Computed values

BaAu$_{3}$Si(1 0 0) surface [I4mm, No. 107], 9.3 Å film by DFT-HSE06 -> theoretical band gap 0.00 eV